Calculated properties

With GGA-PBE, we obtain for a Cl dopant on a C site (Cl_C) (next to 3 Nb and 2 Ta) in ordered Ta0.5Nb0.5C in #187 (1 out of 16) a near-Fermi-level density of states (DOS, window half-width ≈ 0.4 eV) of 0.371 states/eV per atom.
Calculations on a neutral missing O atom (V_O) (site 1 of 6) in SnCuO2 (tin copper oxide) in #6 (24-atom simulation cell) with GGA-PBE yield a mean outward NN displacement Δr around the defect of 0.110 angstrom and a largest displacement magnitude among host-lattice atoms of 0.234 angstrom.